First-principles data

Calculations on Rb$_2$Li$_{10}$Ca$_7$B$_{48}$F$_{12}$ (space group P4/mmm) with r²SCAN+rVV10 yield a B$_0$ of 103 GPa.